First-principles data

[r2SCAN+D4] CPNCl2 (space group P21/m): average volume per atom = 24.0 Å^3/atom